First-principles data

compound & symmetry & functional & shear modulus [GPa] & Young's modulus [GPa] \\
\hline
Ga$_{9}$Pd$_{2}$Lu$_{3}$ & Immm & r²SCAN+rVV10 & 58 & 147 \\
TiGeO$_{4}$ & P-42$_{1}$m & r²SCAN+rVV10 & 131 & 334 \\
ScBiO$_{4}$ & Cmmm & r²SCAN+rVV10 & 79 & 206 \\
Zn$_{4}$Ag & Immm & r2SCAN meta-GGA & 23 & 64 \\